Calculated properties

Compound	Space group	Case	Functional	Result
rhombohedral MoVTaC₂	R3m, no. 160	uniaxial [11̄00] strain of +3%	PET-OMat-S (machine-learned potential)	volume 11.7 Å³/atom
tetragonal ZrHfSr₂O₆	P4/mcc, no. 124	under biaxial strain of +1.5% in the (001) plane, other dimensions fixed	GGA-PBE	mean distance to the nearest neighbour 2.218 Å; shortest distance from Zr to its first shell of neighbours 2.093 Å; longest distance from Zr to its first shell of neighbours 2.132 Å